Calculated properties

PBEsol predicts that a (100)-oriented orthorhombic monostrontium ruthenate surface (slab thickness = 5.5 Å) has a surface energy γ of 1.14 J/m². RPBE predicts that a (100)-oriented rutile vanadium(IV) oxide surface (P4₂/mnm) (slab thickness = 6.8 Å) (remark: doubtful: it includes the strain energy of another functional's geometry) has a surface energy γ of 0.36 J/m². PBE gives a (112̄0)-oriented rhombohedral In₅P₃AsSb surface (R3m) (slab thickness = 8.7 Å) a surface energy γ of 0.42 J/m². PBEsol predicts that a (110)-oriented tetragonal Cd₂SSe surface (P4/mmm) (slab thickness = 13.8 Å) has a surface energy γ of 0.32 J/m². MACE-MPA-0 (machine-learned potential) predicts that the (100) surface of ZrO2 (P42/nmc) (7.2 Å film) has a surface energy γ of 0.81 J/m². As measured, ZrO2 (tetragonal, P42/nmc) has a mean surface energy of 0.9 J/m² (nanostructure, surface enthalpy, nanocrystalline samples, area from XRD crystallite size, oxide melt solution calorimetry). PET-OMAD-S (machine-learned potential) gives a (112̄0)-oriented rhombohedral gallium aluminum phosphide Ga₄AlP₅ surface (R3m) (slab thickness = 3.9 Å) a surface energy γ of 0.75 J/m². SCAN predicts that a (100)-oriented tetragonal Si₂CGe surface (P4̄m2) (slab thickness = 12.2 Å) (remark: doubtful: it includes the strain energy of another functional's geometry) has a surface energy γ of 0.75 J/m². LDA gives a (110)-oriented chalcopyrite NaPN₂ surface (slab thickness = 10.5 Å) (remark: doubtful: it includes the strain energy of another functional's geometry) a surface energy γ of 1.77 J/m². PBEsol predicts that a (112̄0)-oriented trigonal cadmium zinc oxide CdZnO₂ surface (P3m1) (slab thickness = 10.1 Å) has a surface energy γ of 0.73 J/m². SCAN predicts that a (110)-oriented B1 lead monosulfide surface (slab thickness = 4.2 Å) (remark: doubtful: it includes the strain energy of another functional's geometry) has a surface energy γ of 0.26 J/m². PET-OMat-S (machine-learned potential) gives a (001)-oriented tetragonal hafnium nickel arsenide HfNi₄As₂ surface (P4₂/mnm) (slab thickness = 9.4 Å) a surface energy γ of 1.52 J/m². PET-OMat-S (machine-learned potential) gives a (112̄0)-oriented trigonal indium aluminum arsenide In₂AlAs₃ surface (P3m1) (slab thickness = 6.3 Å) a surface energy γ of 0.52 J/m². MACE-MPA-0 (machine-learned potential) gives a (110)-oriented Heusler ScCu₂In surface (Fm3̄m) (slab thickness = 4.5 Å) a surface energy γ of 1.09 J/m². PBE predicts that the (110) surface of PbGeSSe (Pmn21) (7.6 Å film) has a surface energy γ of 0.27 J/m². PET-MAD-S 1.6 (machine-learned potential) predicts that a (100)-oriented orthorhombic WOS surface (Cmmm) (slab thickness = 10.4 Å) has a surface energy γ of 0.65 J/m². PBEsol gives a (100)-oriented tetragonal tellurium(IV) oxide surface (P4₃2₁2) (slab thickness = 9.6 Å) a surface energy γ of 0.48 J/m². PBEsol predicts that a (110)-oriented gamma-copper monobromide surface (slab thickness = 3.9 Å) has a surface energy γ of 0.13 J/m². SevenNet-l3i5 (machine-learned potential) gives a (001)-oriented orthorhombic tungsten molybdenum silicide W₂MoSi₆ surface (C222) (slab thickness = 19.9 Å) a surface energy γ of 1.36 J/m². MACE-MPA-0 (machine-learned potential) gives a (100)-oriented orthorhombic ruthenium diboride surface (Pmmn) (slab thickness = 5.7 Å) a surface energy γ of 2.34 J/m². rev-vdW-DF2 gives the (110) facet of tetragonal TiWRh₂ intermetallic (P4/mmm) (slab thickness = 5.9 Å) (remark: doubtful: it includes the strain energy of another functional's geometry) a surface energy γ of 2.80 J/m². PBEsol+D3 predicts that a (112̄0)-oriented trigonal Cd₂Zn₂S₃Te surface (P3m1) (slab thickness = 6.1 Å) (remark: doubtful: it includes the strain energy of another functional's geometry) has a surface energy γ of 0.52 J/m². MACE-MPA-0 (machine-learned potential) gives a (112̄0)-oriented trigonal MgZnSSe surface (P3m1) (slab thickness = 12.1 Å) a surface energy γ of 0.30 J/m². PBE predicts that a (112̄0)-oriented rhombohedral Ti₂CN surface (R3̄m) (slab thickness = 9.1 Å) has a surface energy γ of 3.15 J/m². PBEsol gives a (101̄0)-oriented delafossite copper indium oxide surface (R3̄m) (slab thickness = 4.8 Å) (remark: doubtful: it includes the strain energy of another functional's geometry) a surface energy γ of 1.43 J/m².